DFT results

AlGaCuMn (space group Pmmm) | DFT-r2SCAN | states at the Fermi level per eV per atom of its element (Mn 3d) 0.66 | states at the Fermi level per eV per atom of its element (Cu 3d) 0.091 | states at the Fermi level per eV per atom of its element (Ga 4s) 0.026 | states at the Fermi level per eV per atom of its element (Ga 4p) 0.21 | states at the Fermi level per eV per atom of its element (Al 3p) 0.21